{"formula": "otherwise H-covered Si(110)", "case": "band of the symmetric B-H stretch of BH2 bonded to Si (one mode per cell) at the reacting site after the step BH3(g) → BH2* + H* (at two bonded surface atoms (bare Si and bare Si)), 1.3 nm² cell", "xc": "rev-vdW-DF2", "remark": "not checked against measurements; the product may have lower forms", "IR intensity per cell with the field normal to the surface [km/mol]": 31}
{"formula": "amorphous SiO2 with a surface OH density of 4.1 nm⁻²", "case": "band of the bend of CH bonded to two C and Hf (mixed with the C-C stretch of CH bonded to two C and Hf; the 3rd highest in wavenumber of 6 such; 2 modes per cell) at the reacting site after the step O-H* + O-Hf(C5H5)(NMe2)2* → (O)2Hf(C5H5)(NMe2)* + HNMe2 (earlier: HfCp(NMe2)3 binds at O-H and loses NMe2 as HNMe2), 1.5 nm² cell", "xc": "r2SCAN+rVV10", "remark": "not checked against measurements; one small patch, and a learned potential made the glass; the product may have lower forms", "IR intensity per cell with the field normal to the surface [km/mol]": 3.0}